Simulation summary

Compound & Case & Theory & Remark & Result \\
\hline
C in place of one Ir atom 0.6 Å below the Si-terminated IrSi(011) surface & axes b < a < c, C relaxes off the site & RPBE on rescaled rev-vdW-DF2 geometries & the same calculation in rev-vdW-DF2 missed its lab check on pure metals & substitutional incorporation energy (C supplied by gaseous CH$_4$ minus 2 H$_2$, displaced Ir going to crystalline Ir) 4.29 eV \\
substitutional Ti at a site 2.2 Å below the W(110) surface & - & RPBE on rescaled rev-vdW-DF2 geometries & the same calculation in rev-vdW-DF2 missed its lab check on pure metals & ΔE$_{sub}$ (Ti from Ti(s), W to W(s)) -0.76 eV; E$_{seg}$ (vs. equivalent site 4.4 Å deep, negative when this site is preferred) 0.03 eV \\
phosphorus replacing one host atom in the outermost plane of the niobium (110) surface & - & rev-vdW-DF2 & this method missed its lab check on pure metals & substitution energy E$_{sub}$ with PH$_3$ gas minus 3/2 H$_2$ as the P reservoir and solid Nb as the Nb reservoir -2.16 eV; E$_{seg}$ (vs. equivalent site 4.6 Å deep, negative when this site is preferred) -0.63 eV \\
one iodine atom incorporated on the silicon sublattice of ScSi at 5.4 Å below the scandium-terminated (010) face & axes c < a < b & r2SCAN+rVV10 on rescaled rev-vdW-DF2 geometries & the same calculation in rev-vdW-DF2 missed its lab check on pure metals & ΔE for host + HI(g) → host with I replacing one Si + ½ H$_2$(g) + Si(s) 2.21 eV \\